Compound, System, Functional, Remark, "In 1s binding energy shift in the initial-state approximation, relative to the In mean in the pristine film [eV]", Defect-induced initial-state shift in the In 1s binding energy of the same atom [eV]
amorphous InGaZnO4 (a-InGaZnO4), "In atom (bonded to 6 O; 2.48 Å from the defect) at interstitial H (charge +1; as a hydroxyl; nearest metals Zn at 2.2 Å, Zn at 2.4 Å, In at 2.5 Å, Ga at 2.7 Å and Ga at 2.8 Å)", DFT-r2SCAN, "not checked against measurements; a learned potential made the glass; without the cell's charged background, about 0.2 eV higher per unit of positive charge; with the core hole its sign may differ", -0.24, -0.27